{"formula": "orthorhombic Ca2Rh2Zn", "sg": "Immm", "xc": "r2SCAN meta-GGA", "mean formation energy of a set of vacancies [eV]": 1.53}
{"formula": "GdHg5", "sg": "P-62m", "xc": "r2SCAN meta-GGA", "mean formation energy of a set of vacancies [eV]": 0.24}
{"formula": "ThZr2Fe9", "sg": "R-3m", "xc": "r2SCAN meta-GGA", "mean formation energy of a set of vacancies [eV]": 2.09}
{"formula": "trigonal SrGe2", "xc": "r2SCAN meta-GGA", "mean formation energy of a set of vacancies [eV]": 0.92}
{"formula": "tetragonal Sr2MgAg2", "sg": "P4/mbm", "xc": "r2SCAN meta-GGA", "mean formation energy of a set of vacancies [eV]": 0.89}
{"formula": "fluorite-type PtSn2", "xc": "DFT-LDA", "mean formation energy of a set of vacancies [eV]": 0.67}
{"formula": "rhombohedral Fe8Co2Si", "sg": "R-3m", "xc": "r2SCAN meta-GGA", "mean formation energy of a set of vacancies [eV]": 1.58}
{"formula": "NP-LaPtSn", "xc": "r2SCAN meta-GGA", "mean formation energy of a set of vacancies [eV]": 1.55}
{"formula": "MnFe5Co6", "sg": "Immm", "xc": "r2SCAN meta-GGA", "mean formation energy of a set of vacancies [eV]": 2.14}
{"formula": "tetragonal Nb4WSi3", "sg": "I4/mcm", "xc": "r2SCAN meta-GGA", "mean formation energy of a set of vacancies [eV]": 2.29}
{"formula": "orthorhombic La3NiSi3", "sg": "Imm2", "xc": "r2SCAN meta-GGA", "mean formation energy of a set of vacancies [eV]": 1.38}
{"formula": "tetragonal ScZn2Ge", "sg": "P4/mmm", "xc": "r2SCAN meta-GGA", "mean formation energy of a set of vacancies [eV]": 1.02}
{"formula": "LaMg2Pd", "sg": "Cmcm", "xc": "r2SCAN meta-GGA", "mean formation energy of a set of vacancies [eV]": 1.49}
{"formula": "TaNi3Ir4", "sg": "I4/mmm", "xc": "r2SCAN meta-GGA", "mean formation energy of a set of vacancies [eV]": 1.80}
{"formula": "orthorhombic Pt2Ge3", "sg": "Pnma", "xc": "r2SCAN meta-GGA", "mean formation energy of a set of vacancies [eV]": 1.51}
{"formula": "CaLaCd4", "sg": "Imm2", "xc": "r2SCAN meta-GGA", "mean formation energy of a set of vacancies [eV]": 1.35}